Calculated properties

| formula | space group | case | theory | result |
|---|---|---|---|---|
| Al4Hf2ZrC6 | R3m | neutral C vacancy (site 1 of 6), 52-atom cell, from the pure elements | DFT (PBEsol) | formation energy 1.84 eV |
| Ru2RhCo3 | #156 | - | DFT (r2SCAN) | lowest optical phonon at the zone centre (negative if imaginary) 71.66 cm⁻¹ |
| Ba4Mg5Y | #123 | (110) slab, 5.8 Å thick film | hybrid DFT (HSE06) | density of states within about 0.2 eV of the Fermi level 0.957 states/eV per atom |
| δ-Pd2Al3 | P-3m1 | Ag substituting for Pd, 3.57% Ag | hybrid DFT (HSE06) | density of states within about 0.4 eV of the Fermi level 0.192 states/eV per atom |
| ZrPtSi2 | #63 | (001) slab, 3.9 Å thick film | DFT (r2SCAN) | calculated band gap 0.00 eV |
| Ca2Bi2SbPO8 | Cm | - | optB88-vdW | electron effective mass 0.86 electron masses |
| Hf2GaC | #166 | (11-20) slab, 8.1 Å thick film | DFT (PBEsol) | density of states within about 0.2 eV of the Fermi level 0.581 states/eV per atom |
| Cu3AsSe4 | #215 | P_Se, 1 out of 16 | DFT (PBEsol) | density of states within about 0.4 eV of the Fermi level 0.474 states/eV per atom |